First-principles data

With PET-OMat-S (machine-learned potential), we obtain for GaBAl<sub>6</sub>N<sub>8</sub> in #216 a volume per atom of 10 Å³ per atom. With LAK, we obtain for Vac<sub>W</sub><sup>×</sup> in Mo<sub>2</sub>WC<sub>3</sub> in #187 (24-atom cell, from the pure elements) (remark: doubtful: it includes the strain energy of another functional's geometry) a formation energy of 5.7 eV. Calculations on a neutral As-on-Al antisite (site 5 of 6) in Al6PAs5 in Pm (24-atom cell) with HSE03 yield a net spin magnetic moment per cell of 0.000 μB and a maximum atom-resolved spin moment of 0.000 μB. When the (110) surface of InSb (F-43m) is measured, the ionisation energy is 4.84 eV (single crystal, (110) face, 1x1 surface). With PBE, we obtain for a zinc-blende InSb(110) slab in #216 (9.4 Å film) an ionization potential (IP) of 4.6 eV. Calculations on a sheet of Bi<sub>3</sub>SbSe<sub>3</sub>Te<sub>3</sub> in #8 (2 layers) with PBE+D3(BJ) yield an electron effective mass of 0.10 m₀. With PBE0@PBE, we obtain for the (010) surface of orthorhombic MgGeN2 in Pna21 (13.3 Å film) an electron affinity of 2.6 eV. Calculations on a sheet of ZrTe<sub>2</sub> with PBEsol yield a DOS within ~0.4 eV of E<sub>F</sub> of 0.319 states/eV per atom. With PBEsol, we obtain for WTiSi<sub>4</sub> in #22 a DOS within ~0.2 eV of E<sub>F</sub> of 0.332 states/eV per atom.